Calculated properties

Task: estimate the rigid-ion Morse (force field) result for O4SiTi (C2) (+1% (100) biaxial strain).
Answer: strain energy E_s 0.284 meV atom⁻¹ and average of the two in-plane principal stresses (tension taken as positive) 0.256 GPa

Task: estimate the PBE result for Cu2O (Cmcm).
Answer: formation enthalpy -0.30 eV per atom
In experiments on Cu2O (cubic, Pn-3m), the formation enthalpy is -168.6 kJ/mol.

Q: What does LDA give for ScInGa2O6 (P-3m1) (+3% shear strain between [0001] and [1-100])?
A: The theoretical direct band gap is 1.937 eV.

Q: What does PET-OMat-S (machine-learned potential) give for N2NbTa (Imm2)?
A: The G_Hill is 214.8 GPa, the aggregate Young's modulus Y (VRH) is 529.7 GPa, the Poisson's ratio (Voigt–Reuss–Hill average) is 0.233, the longitudinal sound velocity v_l (polycrystalline) is 7.370 km s⁻¹, the polycrystalline transverse sound velocity is 4.348 km s⁻¹ and the Debye temperature (elastic) is 644.4 K.

Task: estimate the PET-OMat-S (machine-learned potential) result for H6TiZn (Imma) (remark: doubtful: it relaxed to a cell whose proportions differ from the given one's by over 8%).
Answer: average volume per atom 9.2 Å^3/atom

Q: What does LDA give for O2Si (P2_13)?
A: The formation enthalpy is -3.00 eV per atom.
In experiments on O2Si (crII), the formation enthalpy is -910.7 kJ/mol (298.15 K).

Task: estimate the GFN1-xTB (tight binding) result for Pb5STe4 (I4/mmm).
Answer: average volume per atom 28.7 Å^3/atom

Task: estimate the revTPSS result for AlIn2Sb3 (Cc) (remark: doubtful: it includes the strain energy of another functional's geometry).
Answer: formation enthalpy -0.05 eV per atom